Computed values

PET-OMat-S (machine-learned potential) predicts that Te replacing As in Sr₃AsSb (No. 59) (1 in 6) has a substitution energy E_sub of -0.5 eV.

r²SCAN+rVV10 predicts that Ni replacing Ir in Sr₂CaLaIr (No. 123) (1 in 6) (remark: doubtful: it includes the strain energy of another functional's geometry) has a substitution energy E_sub of 1.0 eV.

DFT-r2SCAN gives Sb replacing Cu in Ag₂CuSiS₄ (No. 82) (1 in 4) (remark: doubtful: it includes the strain energy of another functional's geometry) a substitution energy E_sub of 0.7 eV.

DFT-HSE06 gives Fe replacing Ga (next to 1 In, 1 S and 2 Se) in a sheet of InGa₃Se₃S (1 in 12) a substitution energy E_sub of 1.0 eV.

vdW-DF2 gives Ge substituting for Ti in cubic TiS2 (Fd-3m) (1 in 16) (remark: doubtful: it includes the strain energy of another functional's geometry) a substitution energy E_sub of 4.6 eV.

DFT-r2SCAN predicts that As replacing C in YAlCO (No. 186) (1 in 8) has a substitution energy E_sub of 0.4 eV.

DFT-PBEsol gives Mo replacing Cd in chalcopyrite cadmium germanium arsenide (No. 122) (1 in 8) a substitution energy E_sub of 2.0 eV.

PET-OMAD-S (machine-learned potential) gives As substituting for Se (site 1 of 2) in BeCdSe2 (Pmc21) (1 in 16) a substitution energy E_sub of 1.8 eV.

DFT-HSE06 gives Si replacing As (site 2 of 2) in La₆GeAs₃S₂ (No. 2) (1 in 9) (remark: doubtful: it includes the strain energy of another functional's geometry) a substitution energy E_sub of 2.3 eV.

DFT-PBEsol gives Pd replacing Cd in rocksalt cadmium sulphide (1 in 27) a substitution energy E_sub of 0.9 eV.

PET-OMat-S (machine-learned potential) predicts that Cs replacing K (site 3 of 3) in K₃NaZn₂Sn₂ (No. 6) (1 in 12) has a substitution energy E_sub of 0.1 eV.

MS-PBEl gives Cd replacing Ti in TiPd₂ (No. 139) (1 in 9) (remark: doubtful: it includes the strain energy of another functional's geometry) a substitution energy E_sub of 1.5 eV.

MACE-MPA-0 (machine-learned potential) gives Pb replacing Sn in AuSnInSe₃ (No. 63) (1 in 6) a substitution energy E_sub of -0.2 eV.

DFT-PBEsol gives Zn substituting for Al (site 1 of 3) in Pd13Al9 (P-3m1) (1 in 18) (remark: doubtful) a substitution energy E_sub of 0.7 eV.

DFT-r2SCAN predicts that Zr substituting for Sc (12-fold site) in Sc3Zn9Al2 (C2/m) (1 in 6) has a substitution energy E_sub of 0.3 eV.

AM05 gives Sr replacing K in KNaTa₂O₆ (No. 225) (1 in 4) (remark: doubtful: it includes the strain energy of another functional's geometry) a substitution energy E_sub of -2.2 eV.